Computed values

Ge2PBr, 2D slab, both in-plane lattice constants changed by -2% by DFT-PBEsol => ionisation energy 5.14 eV
Pb2SSe, 2D slab, +2% in-plane uniaxial strain perpendicular to the shortest lattice vector by DFT-r2SCAN (remark: doubtful) => ionisation energy 4.56 eV
CdCl2, sheet, -1% biaxial strain in its plane by DFT-HSE06 => ionisation energy 8.86 eV
GeSb2Se2Te2, 2D slab, -0.75% uniaxial strain along the shortest lattice vector by DFT (LDA) (remark: doubtful) => ionisation energy 6.07 eV
niobium rhenium sulfide NbReS4, 2D slab by DFT-r2SCAN => ionisation energy 5.92 eV
CuAlTe2, sheet, +6% uniaxial strain in its plane, at right angles to a shortest lattice vector by optB88-vdW => ionisation energy 4.60 eV
GeSe, 2D slab, both in-plane lattice constants changed by +1.5% by DFT (LDA) => ionisation energy 4.76 eV
As2O3, 2D slab by DFT-PBEsol => ionisation energy 6.11 eV
PtS2, sheet by DFT-PBE => ionisation energy 6.36 eV
CdTiCl6, sheet by RPBE => ionisation energy 7.86 eV
bismuth sulfide Bi2S3, 2D slab by PBEsol+D3 => ionisation energy 6.39 eV
ScBiSb2Te6, 2D slab, both in-plane lattice constants changed by +1% by DFT-PBE (remark: doubtful) => ionisation energy 4.85 eV
molybdenum telluride MoTe2, 2D slab, +4.5% in-plane uniaxial strain perpendicular to the shortest lattice vector by DFT-r2SCAN => ionisation energy 5.12 eV
Pt2SSe3, 2D slab, both in-plane lattice constants changed by +1% by DFT (LDA) (remark: doubtful) => ionisation energy 5.60 eV
lead selenide PbSe, 2D slab by DFT-HSE06 => ionisation energy 4.87 eV
magnesium aluminum hydride MgAl2H8, 2D slab by DFT-PBEsol => ionisation energy 7.73 eV